DFT results

Zr4S5SeTe2 [Pm] | rVV10 | D(E) averaged from about 0.4 eV below to about 0.4 eV above E_F: 0.213 states/eV per atom | Hill-averaged shear modulus G_H: 19.57 GPa | E_VRH: 47.79 GPa | Hill-averaged Poisson ratio: 0.221
Pt3Cu2Al2 [R3m], Ag(Pt) (next to 3 Al, 3 Cu and 6 Pt), doped with 16.7% silver | r2SCAN+SOC | D(E) averaged from about 0.4 eV below to about 0.4 eV above E_F: 0.412 states/eV per atom
ZrNiSi [Pnma], neutral Ni(i), 24 atoms/cell | DFT-HSE06 (remark: doubtful: the average over energy may be far from the value at the Fermi level itself, and can even change the other way) | D(E) averaged from about 0.4 eV below to about 0.4 eV above E_F: 0.302 states/eV per atom
In4N2PAs [P3m1], Si(P), 1 out of 4 | DFT-PBEsol | D(E) averaged from about 0.4 eV below to about 0.4 eV above E_F: 0.158 states/eV per atom
Nb6WIr [Amm2], neutral v(Nb) (site 2 of 4), 32 atoms/cell | DFT-HSE06 | D(E) averaged from about 0.4 eV below to about 0.4 eV above E_F: 0.581 states/eV per atom
Sn3Ge2 [I-4m2], neutral Ge(Sn) (site 2 of 3), 30 atoms/cell | r2SCAN+D3(BJ) | D(E) averaged from about 0.4 eV below to about 0.4 eV above E_F: 0.066 states/eV per atom
Au4InSn2 [Pbam] | r2SCAN+D3(BJ) (remark: doubtful) | D(E) averaged from about 0.4 eV below to about 0.4 eV above E_F: 0.291 states/eV per atom
fluorite-type PtAl2 [Fm-3m], Cd substituting for Pt, 1 in 16 | DFT-PBEsol | D(E) averaged from about 0.4 eV below to about 0.4 eV above E_F: 0.369 states/eV per atom
LiSr2RuO6 [Fm-3m], neutral Ru vacancy, 40-atom cell | DFT-r2SCAN | D(E) averaged from about 0.4 eV below to about 0.4 eV above E_F: 0.599 states/eV per atom
Mn3GeC [I4/mcm] | DFT-r2SCAN | D(E) averaged from about 0.4 eV below to about 0.4 eV above E_F: 0.473 states/eV per atom | electron spin polarization in an energy window around E_F: -8.22 % | maximum local spin moment: 3.363 Bohr magnetons
NbW4Mo [C2/m], Ta(W) (next to 2 Mo, 1 Nb and 5 W), 1 out of 24 | r2SCAN+D3(BJ)-ATM (remark: doubtful) | D(E) averaged from about 0.4 eV below to about 0.4 eV above E_F: 0.424 states/eV per atom
Pd13Te3 [Fd-3m], Se(Te) (site 1 of 2), 1 out of 6 | DFT-PBEsol | D(E) averaged from about 0.4 eV below to about 0.4 eV above E_F: 0.630 states/eV per atom